Calculated properties

crystal  symmetry  case  method  remark  result  experiment
monoclinic Sc2Te3 (scandium telluride)  C2/c, monoclinic  -  DFT-r2SCAN  -  mass density 5.18 g/cc; ΔE vs. competing phases 40 meV atom⁻¹; crystal binding energy relative to isolated atoms 4.38 eV per atom  Sc2Te3 (hexagonal): density = 5.29 g/cm³ (298 K); Sc2Te3 (phase not stated): cohesive energy = 4.38 eV per atom (heats of formation)
rhombohedral Li4MgO3 (lithium magnesium oxide)  R-3m, rhombohedral  -  DFT-r2SCAN  -  self-trapping energy E_ST of a hole 0.54 eV; single-particle level of the hole polaron measured from the VBM 1.69 eV  -
tetragonal Cu3PSe4(110) surface  I-42m, tetragonal  -  r2SCAN+rVV10  may be polar  surface energy σ 0.5 J/m2  -
tetragonal KLi2NbS4 (potassium lithium niobium sulfide)  I-42m, tetragonal  -  DFT-HSE06  -  calculated smallest valence-to-conduction band separation at the same k-point 3.03 eV  -
tetragonal KRh2P2 (potassium rhodium phosphide)  I4/mmm, tetragonal  -  DFT-r2SCAN  -  mass density 5.09 g/cc; crystal binding energy relative to isolated atoms 4.55 eV per atom; density of states at the Fermi energy 0.268 per eV per atom  -
Pb2PdSn3O12  Cmmm  (010) surface  r2SCAN+rVV10  -  IP 7.5 eV  -
rhombohedral CeMo6S2Se6  R-3, rhombohedral  -  DFT-PBEsol  -  cell volume per atom 19 Å^3/atom  -
rhombohedral ScGaTe3 (scandium gallium telluride)  R3m, rhombohedral  -  DFT-HSE06  -  calculated smallest valence-to-conduction band separation at the same k-point 0.77 eV; calculated E_g (with SOC) 0.35 eV  -
orthorhombic MgCdO2 (magnesium cadmium oxide)  Pna21, orthorhombic  -  DFT-r2SCAN  -  compression modulus 116 GPa  -
orthorhombic Zr-Ni compound Zr3Ni(301) surface  Pnma, orthorhombic  no spin  DFT-r2SCAN  -  surface energy σ 1.8 J/m2  -
ScCoGe  Pnma  -  DFT-r2SCAN  -  mass density 6.34 g/cc; ΔE vs. competing phases -50 meV atom⁻¹; crystal binding energy relative to isolated atoms 4.90 eV per atom; density of states at the Fermi energy 0.29 per eV per atom  -
Ca10V6O25  P-6  -  DFT-HSE06  -  calculated band-gap energy 3.8 eV  -
orthorhombic Ni3GaSi5 (nickel gallium silicide)  Imm2, orthorhombic  (101) surface plane, sites: 2  the study of adsorption in the RPA (on RPBE's orbitals and structures)  -  E_top − E_other for CO (RPA, most favorable other site) -0.06 eV  -
tetragonal Li3CuGa4S8 (lithium copper gallium sulfide)  P-4, tetragonal  -  DFT-HSE06  -  calculated E_g (with SOC) 3.29 eV  -
TiCuGe  P4/nmm  -  DFT-r2SCAN  -  E_form -0.5 eV per atom  -
tetragonal HfZrO4 (hafnium zirconium oxide)  P-4m2, tetragonal  -  DFT-r2SCAN  -  E_form -3.7 eV per atom  -
orthorhombic K2ZnSi (potassium zinc silicide)  Cmcm, orthorhombic  -  DFT-HSE06  -  calculated band-gap energy 0.8 eV  -
monoclinic Mg11V10O21 (magnesium vanadium oxide)  Cm, monoclinic  point defect Va_Mg×, Mg-rich  DFT-r2SCAN  -  ΔE_f 1.1 eV  -
triclinic F15H15Mg5O16Zn11  P1, triclinic  -  DFT-HSE06  -  calculated smallest valence-to-conduction band separation at the same k-point 3.49 eV  -
In2AlN3  Cmc21  (100) surface  DFT-r2SCAN  -  surface energy σ 1.7 J/m2  -
monoclinic Be2MgSSe3Zn  Pm, monoclinic  -  DFT-HSE06  -  calculated band-gap energy 3.7 eV  -
hexagonal Nb12Al3C8 (niobium aluminum carbide)  P63/mcm, hexagonal  point defect H_i  DFT-r2SCAN  -  binding energy of an extra hydrogen atom to the host lattice 0.14 eV; effective volume of one added hydrogen atom -0.1 Å3; H-induced change in net cell magnetic moment (one atom added) 0.00 μB  -
monoclinic SeSi  P21/c, monoclinic  -  r2SCAN+rVV10  -  net magnetization 0.0 μB per atom  -
tetragonal CaMn2Na2O12SiV2  I41/acd, tetragonal  -  DFT-r2SCAN  -  compression modulus 113 GPa  -